{"compound": "dissociative electron capture by gaseous FeI(CO)4 to give Fe(CO)4⁻ and atomic iodine", "method": "B2GP-PLYP-D3(BJ)//ωB97X-D3(BJ)", "remark": "not checked against measurements; spin-contaminated", "thermochemical threshold energy at 0 K [eV]": 0.28}
{"compound": "bare Ru(0001)", "system": "reaction RuO4 → RuO3* + O*, 1.01 nm² cell", "method": "optB88-vdW//r²SCAN+rVV10", "remark": "not checked against measurements; its electronic state is in doubt; other bonds change too; the path was followed in a higher electronic state", "reaction energy (from the separated reactants to the adsorbed products, with the surface annealed) [eV]": -4.86}
{"compound": "clean AlN(0001)-(2×2) with Al adatoms", "system": "reaction C3H8(g) → CH(CH3)2* + H* (dissociative adsorption; CH(CH3)2 goes to the Al rest atom and H to the Al adatom) at an adatom and the nearest rest atom (bare Al and bare Al), in-plane supercell area 1.00 nm²", "method": "RPBE//r²SCAN+rVV10", "remark": "r2SCAN+rVV10 missed its lab check on barriers", "activation barrier (from the adsorbed state) [eV]": 1.63, "transition-state energy (relative to the separated reactants) [eV]": 1.70, "reverse barrier [eV]": 1.19, "overall barrier (largest rise from any state to a later one) [eV]": 1.70}
{"compound": "a-SiO2 with an OH site density of 4.1 sites/nm²", "system": "reaction Mo(CO)6 → Mo(CO)5* + CO at a full inhibitor layer of pivalic acid (bound by tBuCOOH + OH* → C5H9O2* + H2O; 2.8 per nm²), less one molecule per cell,, A = 1.45 nm², P = 10 Pa", "method": "transition-state theory on optB88-vdW//r²SCAN+rVV10", "remark": "not checked against measurements; one patch of a glass that a learned potential made; the slab has a lower form; with estimated vibrations", "log10 of the rate constant of the reaction from the adsorbed state in s⁻¹ (250 °C)": -0.3}
{"compound": "gas-phase dissociation Fe(C2Me2)(CO)3 → Fe(C2Me2)(CO)2 + CO", "system": "C2Me2: 2-butyne", "method": "B2GP-PLYP-D3(BJ)//ωB97X-D3(BJ)", "remark": "not checked against measurements; the double hybrid and the other functionals disagree; spin-contaminated", "bond dissociation energy at 0 K [eV]": 2.90}
{"compound": "H2O/m-WO3(001) (clean surface)", "system": "undissociated, 0.92 molecules/nm²", "method": "r²SCAN+rVV10", "net Bader charge on the adsorbate [e]": 0.06, "vacuum level shift on adsorption [eV]": -0.29}
{"compound": "Ge (germanium)", "system": "Ru_Ge defect, charge q = 0, n_def = 1×10²⁰ cm⁻³", "method": "r²SCAN + T-matrix and Boltzmann transport", "remark": "this method missed its lab check", "reduction of the lattice thermal conductivity at 300 K [%]": 19, "added thermal resistivity at 300 K [m K/kW]": 3.9}
{"compound": "bare Co(0001)", "system": "C atom (bonded to 3 H and Si; one of 3 alike) of intact adsorbed SiMe3Cl, coverage 1.19 per nm²", "method": "r²SCAN ΔSCF on r²SCAN+rVV10 geometries", "remark": "not checked against measurements; at best metastable, as a reacted form is lower; the hole is probably overscreened in this small cell", "core-level C 1s binding-energy shift (relative to C bonded to 3 H and Si in gaseous SiMe3Cl, after adding the adsorbate-free surface's work function) [eV]": -0.85, "final-state (screening) part of the C 1s shift (relative to C bonded to 3 H and Si in gaseous SiMe3Cl, after adding the adsorbate-free surface's work function) [eV]": -1.86}
{"compound": "a-HfO2 with an OH site density of 6.7 sites/nm²", "system": "reaction O-H* + Hf(OtBu)4 → O-Hf(OtBu)3* + tBuOH (Hf(OtBu)4 = tetrakis(tert-butoxo)hafnium), A = 2.39 nm², P = 10 Pa", "method": "transition-state theory on ωB97M-V//r²SCAN+rVV10", "remark": "r2SCAN+rVV10 missed its lab check on sticking probabilities; one patch of a glass that a learned potential made", "Arrhenius activation energy of the reaction from the adsorbed state (250 °C) [eV]": 0.47, "log10 of the rate constant of the reaction from the adsorbed state in s⁻¹ (250 °C)": 8.8, "log10 of the reaction probability per collision (250 °C)": 0.0}
{"compound": "otherwise H-covered Si(001) with a (2×1) reconstruction", "system": "reaction SiHCl3(g) → SiCl3* + H* (dissociative adsorption) at neighbouring atoms of two dimers in one row (bare Si and bare Si), in-plane supercell area 2.36 nm²", "method": "HSE06-D3(BJ)//r²SCAN+rVV10", "remark": "r2SCAN+rVV10 missed its lab check on barriers", "activation barrier (from the adsorbed state) [eV]": 0.10, "transition-state energy (relative to the separated reactants) [eV]": -0.44, "reverse barrier [eV]": 2.43, "overall barrier (largest rise from any state to a later one) [eV]": 0.10}
{"compound": "InGaZnO4 (IGZO)", "space_group": "P2/m", "system": "Hg_Ga defect, Ga and Zn ordered in rows, charge 0, spin 1/2, about Cs symmetry, nucleus: In with 6 O at 2.15 to 2.22 Å, 5.67 Å from the atom with the most spin, mean of 2 alike", "method": "HSE06", "quadrupole coupling eQVzz/h of ¹¹⁵In [MHz]": 159, "field-gradient asymmetry η": 0.74, "net spin on the atom (in its Voronoi cell) [electrons]": -0.001, "net s spin on the atom (in its PAW sphere) [electrons]": -0.001, "net p spin on the atom (in its PAW sphere) [electrons]": -0.001, "net d spin on the atom (in its PAW sphere) [electrons]": 0.001}
{"compound": "surface reaction C2H5_ads → C2H4_ads + H_ads on CoAl(110), Al/Co termination", "method": "rev-vdW-DF2", "C-H distance in the transition state (breaking bond) [Å]": 1.44, "magnitude of the transition state's imaginary frequency (rigid slab) [cm-1]": 744, "net Bader charge on the adsorbate in the transition state [e]": -0.58, "zero-point correction to the forward barrier [eV]": -0.10}